Simulation summary

At the r²SCAN level, ZrTiIn2 in P4/mmm shows a volume of 20.7 Å³ per atom.